Simulation summary

## tetragonal yttrium tin selenide Y<sub>5</sub>SnSe<sub>4</sub> (I4/m, #87)
r2SCAN+rVV10 results
ΔE<sub>f</sub>: -1.8 eV/atom

## tetragonal Hg<sub>2</sub>GeSe<sub>4</sub> (I-4, #82)
r2SCANh results
ΔE<sub>f</sub>: -0.3 eV/atom

## Mg2Ga2Te5 (C2)
HSE06 hybrid DFT results
ΔE<sub>f</sub>: -0.7 eV/atom

## Ca4Au5Ge3 (Cm)
r2SCAN+rVV10 results
ΔE<sub>f</sub>: -0.8 eV/atom